crystal, symmetry, functional, computed least direct gap with spin-orbit coupling [eV]
Na2TlAsS4, Pmn21, r2SCAN+rVV10, 1.96